First-principles data

Compound & Case & Functional & Remark & BE(In 3d5/2) relative to E_vac of the surface prior to adsorption (single-line experimental calibration) [eV] \\
\hline
bare, unpassivated amorphous InGaZnO4 & surface In atom (bonded to 4 O, and to C of the adsorbate; 1.1 Å below the adsorbate-free surface's top heavy atom) beside intact adsorbed AlMe3, surface coverage 0.86 nm⁻² & PBEsol ΔSCF on r2SCAN+rVV10 geometries & its lab check passed, but had no case like this; one small patch, and a learned potential made the glass; its calibration, in a metal, may not carry over; at best metastable, as a reacted form is lower & 450.22 \\